Computed values

crystal & system & method & remark & result \\
\hline
aqueous Ga-N scission with H₃PO₄ as the etching species (GaF₂(H₂O)-NHGa(OH)₂(H₂O) cluster for GaN) & with 3 extra explicit water molecules and 1 M etchant, route where the new group first attaches to the metal & ωB97M-V/SMD//B3LYP-D4 & this method missed its lab check; includes the metal's uptake of water; the metal may hold too few waters; forms with a further bridge, which can be much lower, were left out & electronic energy of the reactant complex relative to the separated reactants -117.7 kJ/mol; electronic energy of the first transition state relative to the separated reactants (Ga-O forms) -78.1 kJ/mol; electronic energy of the intermediate relative to the separated reactants (with the bond whole and a new group other than water on the metal) -134.4 kJ/mol; electronic energy of the second transition state relative to the separated reactants (Ga-N breaks and 2 H transfers) -60.6 kJ/mol; electronic energy of the product complex relative to the separated reactants -152.4 kJ/mol \\
the aqueous cleavage of the Si-O bond of Si(OSiH3)F2-OSiH3 (a cluster model of SiO2) by acid hydrolysis with H3O⁺ & 6 further explicit waters, etchant at 1 mol/L, associative path & ωB97M-V/SMD//B3LYP-D4 & this method missed its lab check; probably too high, as the hydronium must stay beside the bond & electronic energy of the reactant complex relative to the separated reactants -32.2 kJ/mol; electronic energy of the first transition state relative to the separated reactants (Si-O forms) -20.8 kJ/mol; electronic energy of the first intermediate relative to the separated reactants (adduct) -32.1 kJ/mol; electronic energy of the second transition state relative to the separated reactants (H transfer) -25.6 kJ/mol; electronic energy of the second intermediate relative to the separated reactants (adduct) -36.0 kJ/mol; electronic energy of the third transition state relative to the separated reactants (H transfer) -16.0 kJ/mol \\
aqueous Al-O scission with H₂SO₄ as the etching species (Al(OH)₂(H₂O)-OAl(OH)₂(H₂O) cluster for Al₂O₃) & pathway with the new ligand coordinating to the metal first, 3 additional explicit waters, preformed etchant complex at 1 mol/L & ωB97M-V/SMD//B3LYP-D4 & this method missed its lab check; includes the metal's uptake of water; the metal may hold too few waters; forms with a further bridge, which can be much lower, were left out & electronic energy of the reactant complex relative to the separated reactants -175.3 kJ/mol; electronic energy of the first transition state relative to the separated reactants (Al-O forms and H transfer) -158.9 kJ/mol; electronic energy of the product complex relative to the separated reactants -178.8 kJ/mol \\
cleavage of the Ge–Si bond by aqueous OH⁻ in the GeH₂(SiH₃)-SiH₃ cluster model of SiGe & direct reaction in 1 M etchant without forming an adduct, 2 extra explicit solvent waters & ωB97M-V/SMD//B3LYP-D4 & this method missed its lab check & electronic energy of the reactant complex relative to the separated reactants -19.2 kJ/mol; electronic energy of the first transition state relative to the separated reactants (Ge-O forms and Ge-Si breaks) 51.5 kJ/mol; electronic energy of the intermediate relative to the separated reactants (with the bond broken and a new group on the center) 40.2 kJ/mol; electronic energy of the second transition state relative to the separated reactants (H transfer) 72.1 kJ/mol; electronic energy of the product complex relative to the separated reactants -18.0 kJ/mol \\
hydrolysis of the Ge–O bond of Ge(OH)₃-OSiH₃ (a cluster model of SiGe oxide) in aqueous solution & associative pathway in pure water, 2 extra explicit H2O & ωB97M-V/SMD//B3LYP-D4 & this method missed its lab check & electronic energy of the reactant complex relative to the separated reactants -44.6 kJ/mol; electronic energy of the first transition state relative to the separated reactants (Ge-O forms) -30.0 kJ/mol; electronic energy of the first intermediate relative to the separated reactants (adduct) -39.4 kJ/mol; electronic energy of the second transition state relative to the separated reactants (2 H transfers) -4.2 kJ/mol; electronic energy of the second intermediate relative to the separated reactants (adduct) -5.1 kJ/mol; electronic energy of the third transition state relative to the separated reactants (2 H transfers) -1.2 kJ/mol \\
the aqueous cleavage of the In-O bond of In(OH)2(H2O)-OIn(OH)2(H2O) (a cluster model of In2O3) by HF2⁻ & 3 further explicit waters, etchant at 1 mol/L, a path on which the metal first binds the new group & ωB97M-V/SMD//B3LYP-D4 & this method missed its lab check; includes the metal's uptake of water; the metal may hold too few waters; forms with a further bridge, which can be much lower, were left out & electronic energy of the reactant complex relative to the separated reactants -147.8 kJ/mol; electronic energy of the first transition state relative to the separated reactants (In-F forms and In-O breaks) -119.9 kJ/mol \\
the aqueous cleavage of the Si-N bond of Si(NH2)F2-NHSiH3 (a cluster model of silicon nitride) by two HF & 3 further explicit waters, etchant at 1 mol/L, its parts already together, associative path & ωB97M-V/SMD//B3LYP-D4 & this method missed its lab check & electronic energy of the reactant complex relative to the separated reactants -31.7 kJ/mol; electronic energy of the first transition state relative to the separated reactants (Si-F forms) -25.6 kJ/mol; electronic energy of the first intermediate relative to the separated reactants (adduct) -116.5 kJ/mol; electronic energy of the second transition state relative to the separated reactants (Si-F forms and H transfer) -92.9 kJ/mol; electronic energy of the second intermediate relative to the separated reactants (adduct) -130.7 kJ/mol; electronic energy of the third transition state relative to the separated reactants (2 H transfers) -129.7 kJ/mol \\
aqueous cleavage of the Si-Sb bond of SiH2(OH)-SbH2 (a cluster model of antimony-doped silicon) by HF2⁻ with NH4⁺ & associative route in 1 M pre-associated etchant with 3 extra explicit solvent waters & ωB97M-V/SMD//B3LYP-D4 & this method missed its lab check & electronic energy of the reactant complex relative to the separated reactants -27.6 kJ/mol; electronic energy of the first transition state relative to the separated reactants (Si-F forms) -13.0 kJ/mol; electronic energy of the first intermediate relative to the separated reactants (adduct) -22.9 kJ/mol; electronic energy of the second transition state relative to the separated reactants (Si-Sb breaks) -16.9 kJ/mol; electronic energy of the second intermediate relative to the separated reactants (with the bond broken and a new group on the center) -21.5 kJ/mol; electronic energy of the third transition state relative to the separated reactants (H transfer) -21.9 kJ/mol \\
rupture of the silicon–carbon bond of the low-k organosilicate model compound SiF₃-CH₃ by the F⁻ anion in an aqueous medium & 6 added explicit waters, c(etchant) = 1 mol/L, along the associative path & ωB97M-V/SMD//B3LYP-D4 & this method missed its lab check & electronic energy of the reactant complex relative to the separated reactants -22.8 kJ/mol; electronic energy of the first intermediate relative to the separated reactants (adduct) -64.1 kJ/mol; electronic energy of the second intermediate relative to the separated reactants (adduct) -53.7 kJ/mol; electronic energy of the third transition state relative to the separated reactants (Si-C breaks and H transfer) 59.1 kJ/mol; electronic energy of the product complex relative to the separated reactants -157.1 kJ/mol \\
the aqueous cleavage of the Si-Si bond of SiF3-SiH2F (a cluster model of silicon) by water & 3 further explicit waters, in pure water, associative path & ωB97M-V/SMD//B3LYP-D4 & this method missed its lab check & electronic energy of the reactant complex relative to the separated reactants -45.7 kJ/mol; electronic energy of the first transition state relative to the separated reactants (Si-O forms and H transfer) -4.7 kJ/mol; electronic energy of the intermediate relative to the separated reactants (adduct) -55.9 kJ/mol; electronic energy of the second transition state relative to the separated reactants (Si-Si breaks and 3 H transfers) 33.2 kJ/mol; electronic energy of the product complex relative to the separated reactants -144.8 kJ/mol \\
the aqueous cleavage of the Ta-O bond of TaO(OH)2-OTaO(OH)2 (a cluster model of Ta2O5) by water & no further explicit waters, etchant at 1 mol/L, hydrolysis & ωB97M-V/SMD//B3LYP-D4 & this method missed its lab check; includes the metal's uptake of water; the metal may hold too few waters; forms with a further bridge, which can be much lower, were left out & electronic energy of the reactant complex relative to the separated reactants -50.2 kJ/mol; electronic energy of the transition state relative to the separated reactants (Ta-O breaks) -3.1 kJ/mol; electronic energy of the product complex relative to the separated reactants -7.7 kJ/mol \\
the aqueous cleavage of the Si-Si bond of Si(OH)-Si at a corner of a ten-atom cage cut from silicon and capped with H, as on a (111) face (a cluster model of silicon) by acid hydrolysis with H3O⁺ & 3 further explicit waters, etchant at 1 mol/L, direct path with no adduct & ωB97M-V/SMD//B3LYP-D4 & this method missed its lab check; probably too high, as the hydronium must stay beside the bond & electronic energy of the reactant complex relative to the separated reactants -37.0 kJ/mol; electronic energy of the transition state relative to the separated reactants (Si-O forms, Si-Si breaks and 3 H transfers) 85.9 kJ/mol; electronic energy of the product complex relative to the separated reactants -88.0 kJ/mol \\
the aqueous cleavage of the Si-O bond of Si(CH2CH2CF3)(OH)2-OSiH3 (a cluster model of a low-k film or a silane's monolayer) by H3PO4 & 3 further explicit waters, etchant at 1 mol/L, associative path & ωB97M-V/SMD//B3LYP-D4 & this method missed its lab check & electronic energy of the reactant complex relative to the separated reactants -53.1 kJ/mol; electronic energy of the first transition state relative to the separated reactants (Si-O forms and 2 H transfers) 9.1 kJ/mol; electronic energy of the intermediate relative to the separated reactants (adduct) -6.1 kJ/mol; electronic energy of the second transition state relative to the separated reactants (Si-O breaks) -6.0 kJ/mol; electronic energy of the product complex relative to the separated reactants -43.0 kJ/mol \\
H₃O⁺-assisted hydrolysis of Zr(OH)₃–OZr(OH)₃ (a cluster mimicking ZrO₂) at the Zr–O bond in water & 1 M etchant, +3 explicit H2O, hydrolytic cleavage & ωB97M-V/SMD//B3LYP-D4 & this method missed its lab check; includes the metal's uptake of water; the metal may hold too few waters; forms with a further bridge, which can be much lower, were left out & electronic energy of the reactant complex relative to the separated reactants -184.0 kJ/mol; electronic energy of the transition state relative to the separated reactants (Zr-O breaks) -131.2 kJ/mol \\
the aqueous cleavage of the Si-H bond of Si(OSiH3)2(SiH3)-H (a cluster model of silicon's native oxide) by acid hydrolysis with H3O⁺ & 3 further explicit waters, etchant at 1 mol/L, direct path with no adduct & ωB97M-V/SMD//B3LYP-D4 & this method missed its lab check; probably too high, as the hydronium must stay beside the bond & electronic energy of the reactant complex relative to the separated reactants -27.7 kJ/mol; electronic energy of the transition state relative to the separated reactants (Si-O forms, Si-H breaks and 3 H transfers) 64.9 kJ/mol; electronic energy of the product complex relative to the separated reactants -91.8 kJ/mol \\
aqueous oxidation of the Si-Si bond of SiF3-SiH2CH3 (a cluster model of carbon-doped silicon) by HO2⁻ & 3 additional explicit water molecules, 1 M etchant, stepwise oxidation & ωB97M-V/SMD//B3LYP-D4 & this method missed its lab check & electronic energy of the reactant complex relative to the separated reactants -30.8 kJ/mol; electronic energy of the intermediate relative to the separated reactants (adduct) -111.6 kJ/mol; electronic energy of the second transition state relative to the separated reactants (Si-O forms, Si-Si breaks and O-O breaks) -60.1 kJ/mol; electronic energy of the product complex relative to the separated reactants -685.5 kJ/mol \\
Si-N bond breaking by H2O, with assistance from H₃PO₄, in the water-solvated SiF₃-NHSi(CH₃)₃ cluster model of SiCN & 3 added explicit waters, c(etchant) = 1 mol/L, along the associative path & ωB97M-V/SMD//B3LYP-D4 & this method missed its lab check & electronic energy of the reactant complex relative to the separated reactants -34.8 kJ/mol; electronic energy of the first transition state relative to the separated reactants (Si-O forms) -29.9 kJ/mol; electronic energy of the first intermediate relative to the separated reactants (adduct) -40.9 kJ/mol; electronic energy of the second transition state relative to the separated reactants (H transfer) -43.8 kJ/mol; electronic energy of the second intermediate relative to the separated reactants (adduct) -91.0 kJ/mol; electronic energy of the third transition state relative to the separated reactants (Si-O forms) -75.3 kJ/mol \\
aqueous Si-O scission with H₃PO₄ as the etching species (SiF₃-OSiH₃ cluster for SiO₂) & etchant at 1 mol/L, no additional explicit waters, associative path & ωB97M-V/SMD//B3LYP-D4 & this method missed its lab check & electronic energy of the reactant complex relative to the separated reactants -29.9 kJ/mol; electronic energy of the first transition state relative to the separated reactants (Si-O forms) -29.5 kJ/mol; electronic energy of the first intermediate relative to the separated reactants (adduct) -35.2 kJ/mol; electronic energy of the second transition state relative to the separated reactants (H transfer) -2.2 kJ/mol; electronic energy of the second intermediate relative to the separated reactants (adduct) -9.0 kJ/mol; electronic energy of the third transition state relative to the separated reactants (Si-O breaks) 1.3 kJ/mol \\
oxidation of Si(OH)₃-Si(SiH₃)(GeH₃)₂ (a cluster analogue of SiGe) at its Si-Si linkage by H₂O₂ in aqueous media & 3 additional explicit water molecules, 1 M etchant, stepwise oxidation & ωB97M-V/SMD//B3LYP-D4 & this method missed its lab check & electronic energy of the reactant complex relative to the separated reactants -50.0 kJ/mol; electronic energy of the first transition state relative to the separated reactants (Si-O forms and H transfer) 4.2 kJ/mol; electronic energy of the intermediate relative to the separated reactants (adduct) 1.4 kJ/mol; electronic energy of the second transition state relative to the separated reactants (Si-O forms, Si-Si breaks, O-O breaks and 2 H transfers) 31.1 kJ/mol; electronic energy of the product complex relative to the separated reactants -573.2 kJ/mol \\
the aqueous cleavage of the Si-Ge bond of Si(GeH3)(OH)2-GeH3 (a cluster model of SiGe) by F⁻ & 6 further explicit waters, etchant at 1 mol/L, associative path & ωB97M-V/SMD//B3LYP-D4 & this method missed its lab check & electronic energy of the reactant complex relative to the separated reactants -63.3 kJ/mol; electronic energy of the first transition state relative to the separated reactants (Si-F forms) -40.9 kJ/mol; electronic energy of the first intermediate relative to the separated reactants (adduct) -56.4 kJ/mol; electronic energy of the second transition state relative to the separated reactants (Si-Ge breaks) -40.1 kJ/mol; electronic energy of the second intermediate relative to the separated reactants (with the bond broken and a new group on the center) -59.2 kJ/mol; electronic energy of the third transition state relative to the separated reactants (H transfer) -40.6 kJ/mol \\
the aqueous cleavage of the Ti-O bond of Ti(OH)3-OTi(OH)3 (a cluster model of TiO2) by F⁻ & 6 further explicit waters, etchant at 1 mol/L, a path on which the metal first binds the new group & ωB97M-V/SMD//B3LYP-D4 & this method missed its lab check; includes the metal's uptake of water; the metal may hold too few waters; forms with a further bridge, which can be much lower, were left out & electronic energy of the reactant complex relative to the separated reactants -94.3 kJ/mol; electronic energy of the first transition state relative to the separated reactants (Ti-F forms) -84.2 kJ/mol; electronic energy of the intermediate relative to the separated reactants (with the bond whole and a new group other than water on the metal) -120.2 kJ/mol; electronic energy of the second transition state relative to the separated reactants (Ti-O breaks) -81.4 kJ/mol; electronic energy of the product complex relative to the separated reactants -93.2 kJ/mol \\
the aqueous cleavage of the Si-Si bond of Si(OH)3-SiH2CH3 (a cluster model of carbon-doped silicon) by HF & 3 further explicit waters, etchant at 1 mol/L, associative path & ωB97M-V/SMD//B3LYP-D4 & this method missed its lab check & electronic energy of the reactant complex relative to the separated reactants -30.6 kJ/mol; electronic energy of the first transition state relative to the separated reactants (Si-F forms) -6.0 kJ/mol; electronic energy of the intermediate relative to the separated reactants (adduct) -20.4 kJ/mol; electronic energy of the second transition state relative to the separated reactants (Si-Si breaks and 3 H transfers) 48.2 kJ/mol; electronic energy of the product complex relative to the separated reactants -167.5 kJ/mol \\
the aqueous cleavage of the Sn-N bond of SnF3-NHSn(OH)3 (a cluster model of the oxidised surface of a nitride of Sn) by HF with H3O⁺ & 3 further explicit waters, etchant at 1 mol/L, its parts already together, a path on which the metal first binds the new group & ωB97M-V/SMD//B3LYP-D4 & this method missed its lab check; includes the metal's uptake of water; the metal may hold too few waters; forms with a further bridge, which can be much lower, were left out & electronic energy of the reactant complex relative to the separated reactants -280.1 kJ/mol; electronic energy of the first transition state relative to the separated reactants (Sn-F forms and 2 H transfers) -222.2 kJ/mol; electronic energy of the intermediate relative to the separated reactants (with the bond whole and a new group other than water on the metal) -312.7 kJ/mol; electronic energy of the second transition state relative to the separated reactants (Sn-N breaks and H transfer) -213.4 kJ/mol; electronic energy of the product complex relative to the separated reactants -339.1 kJ/mol \\
splitting of Ge(OH)F₂-OSiH₃ (model cluster for the oxide of SiGe) at its Ge–O bond with HF₂⁻ as the etchant in aqueous medium & 3 added explicit waters, c(etchant) = 1 mol/L, along the associative path & ωB97M-V/SMD//B3LYP-D4 & this method missed its lab check & electronic energy of the reactant complex relative to the separated reactants -40.3 kJ/mol; electronic energy of the first transition state relative to the separated reactants (Ge-F forms and H transfer) -44.5 kJ/mol; electronic energy of the first intermediate relative to the separated reactants (adduct) -104.3 kJ/mol; electronic energy of the second transition state relative to the separated reactants (Ge-F forms and H transfer) -88.8 kJ/mol; electronic energy of the second intermediate relative to the separated reactants (adduct) -123.0 kJ/mol; electronic energy of the third transition state relative to the separated reactants (H transfer) -120.8 kJ/mol \\
H₂O₂/HCl-mediated oxidation of the Si-Si bond of SiH(OSiH₃)₂-SiH₃ (cluster model for native silicon oxide) in water & 1 mol dm⁻³ preassociated etchant, 3 further water molecules treated explicitly, oxidation in one elementary step & ωB97M-V/SMD//B3LYP-D4 & this method missed its lab check & electronic energy of the reactant complex relative to the separated reactants -25.1 kJ/mol; electronic energy of the transition state relative to the separated reactants (2 Si-O bonds form, Si-Si breaks, O-O breaks and 3 H transfers) 59.5 kJ/mol; electronic energy of the product complex relative to the separated reactants -592.6 kJ/mol \\
Si-Si bond cleavage in Si(SiH₃)F₂-SiH₃ (a cluster model of silicon) by OH⁻ in aqueous solution & etchant 1 mol dm⁻³, 1 additional explicit solvent water, associative mechanism & ωB97M-V/SMD//B3LYP-D4 & this method missed its lab check; with so few waters the separated reactants lie too high, so the etchant seems too reactive & electronic energy of the reactant complex relative to the separated reactants -13.2 kJ/mol; electronic energy of the intermediate relative to the separated reactants (adduct) -140.7 kJ/mol; electronic energy of the second transition state relative to the separated reactants (Si-Si breaks and H transfer) -93.8 kJ/mol; electronic energy of the product complex relative to the separated reactants -253.7 kJ/mol \\
reaction GeH₂(GeH₃)-GeH₃ + H2O (Ge-Ge cleavage, aqueous, Ge cluster model) & +2 explicit H2O, pure H2O, direct, no adduct & ωB97M-V/SMD//B3LYP-D4 & this method missed its lab check & electronic energy of the reactant complex relative to the separated reactants -22.1 kJ/mol; electronic energy of the first transition state relative to the separated reactants (Ge-O forms, Ge-Ge breaks and H transfer) 140.8 kJ/mol; electronic energy of the intermediate relative to the separated reactants (with the bond broken and a new group on the center) 124.8 kJ/mol; electronic energy of the second transition state relative to the separated reactants (2 H transfers) 129.5 kJ/mol; electronic energy of the product complex relative to the separated reactants 1.4 kJ/mol \\
the aqueous cleavage of the Si-N bond of Si(CH2SiH3)(OH)2-NHSiH3 (a cluster model of SiCN) by HF with HCl & 3 further explicit waters, etchant at 1 mol/L, its parts already together, associative path & ωB97M-V/SMD//B3LYP-D4 & this method missed its lab check & electronic energy of the reactant complex relative to the separated reactants -73.8 kJ/mol; electronic energy of the first transition state relative to the separated reactants (Si-F forms) -50.8 kJ/mol; electronic energy of the intermediate relative to the separated reactants (adduct) -103.1 kJ/mol; electronic energy of the second transition state relative to the separated reactants (Si-N breaks) -94.5 kJ/mol; electronic energy of the product complex relative to the separated reactants -150.2 kJ/mol \\
cleavage of the Sc–O bond by aqueous HF₂⁻ in the Sc(OH)₂(H₂O)-OSc(OH)₂(H₂O) cluster model of Sc₂O₃ & with 3 extra explicit water molecules and 1 M etchant, route where the new group first attaches to the metal & ωB97M-V/SMD//B3LYP-D4 & this method missed its lab check; includes the metal's uptake of water; the metal may hold too few waters; forms with a further bridge, which can be much lower, were left out & electronic energy of the reactant complex relative to the separated reactants -171.7 kJ/mol; electronic energy of the first transition state relative to the separated reactants (Sc-F forms) -154.2 kJ/mol; electronic energy of the second transition state relative to the separated reactants (Sc-F forms) -191.5 kJ/mol; electronic energy of the third transition state relative to the separated reactants (Sc-O breaks) -190.6 kJ/mol \\
Si–O bond-breaking reaction with two HF in aqueous etching of SiO₂, modeled by the Si(OSiH₃)₃-OSiH₃ cluster & associative route in 1 M pre-associated etchant with 3 extra explicit solvent waters & ωB97M-V/SMD//B3LYP-D4 & this method missed its lab check & electronic energy of the reactant complex relative to the separated reactants -31.7 kJ/mol; electronic energy of the first transition state relative to the separated reactants (Si-F forms and H transfer) -13.9 kJ/mol; electronic energy of the first intermediate relative to the separated reactants (adduct) -25.2 kJ/mol; electronic energy of the second transition state relative to the separated reactants (H transfer) -22.7 kJ/mol; electronic energy of the second intermediate relative to the separated reactants (adduct) -27.4 kJ/mol; electronic energy of the third intermediate relative to the separated reactants (adduct) -23.4 kJ/mol \\
aqueous oxidation of the Si-Sb bond of SiH2(OH)-SbH2 (a cluster model of antimony-doped silicon) by H2O2 with NH3 & 3 extra waters included explicitly, relative to the preassociated etchant at 1 M, multistep oxidation path & ωB97M-V/SMD//B3LYP-D4 & this method missed its lab check & electronic energy of the reactant complex relative to the separated reactants -41.6 kJ/mol; electronic energy of the first transition state relative to the separated reactants (Si-O forms) -15.7 kJ/mol; electronic energy of the first intermediate relative to the separated reactants (adduct) -39.1 kJ/mol; electronic energy of the second transition state relative to the separated reactants (Si-Sb breaks) -36.0 kJ/mol; electronic energy of the second intermediate relative to the separated reactants (with the bond broken and a new group on the center) -44.9 kJ/mol; electronic energy of the third transition state relative to the separated reactants (Sb-O forms, O-O breaks and H transfer) -26.1 kJ/mol \\
aqueous-phase oxidation of the silicon–hydrogen bond in SiH(OH)₂-H by peroxyacetic acid & 3 additional explicit water molecules, 1 M etchant, stepwise oxidation & ωB97M-V/SMD//B3LYP-D4 & this method missed its lab check & electronic energy of the reactant complex relative to the separated reactants -42.9 kJ/mol; electronic energy of the first transition state relative to the separated reactants (Si-O forms and 3 H transfers) 24.8 kJ/mol; electronic energy of the first intermediate relative to the separated reactants (adduct) -19.3 kJ/mol; electronic energy of the second transition state relative to the separated reactants (2 H transfers) 3.4 kJ/mol; electronic energy of the second intermediate relative to the separated reactants (adduct) -3.2 kJ/mol; electronic energy of the third transition state relative to the separated reactants (H-O forms, Si-H breaks and O-O breaks) 40.4 kJ/mol \\